hybrid DFT (HSE06) gives the (11-20) surface of Li2UN2 [P-3m1] (8.6 Å film) (remark: doubtful: it includes the strain energy of another functional's geometry) a γ_surf of 1.2 J m-2. DFT-PBEsol gives a (11-20)-oriented Sc2GeTe surface [R3m] (7.9 Å film) a γ_surf of 1.2 J m-2. SevenNet-0 (machine-learned potential) gives a (1 0 0)-oriented Ag2GeS2Te surface [Imm2] (4.1 Å film) a γ_surf of 0.2 J m-2. MS-PBEl predicts that the (001) surface of YbAu3 [Pmmn] (15.6 Å film) (remark: doubtful: it includes the strain energy of another functional's geometry) has a γ_surf of 0.8 J m-2. DFT (r2SCAN) predicts that a (1 0 0)-oriented La3Fe2B2N3 surface [I4/mmm] (3.6 Å film) has a γ_surf of 1.3 J m-2. SevenNet-0 (machine-learned potential) predicts that the (11-20) surface of TiNb2N3 [P-6m2] (7.3 Å film) has a γ_surf of 2.3 J m-2. DFT-PBEsol predicts that the (100) surface of Np2Rh2In [P4/mbm] (11.2 Å film) has a γ_surf of 1.6 J m-2. PET-OMAD-S (machine-learned potential) gives a (1 1 0)-oriented Rh8Al surface [I4/mmm] (22.7 Å film) a γ_surf of 2.5 J m-2.